First-principles data

crystal  symmetry  method  static k value
Ca3(BO3)2  R-3c, No. 167  r²SCAN  10
Na2BaMgI6  P21  r²SCAN  10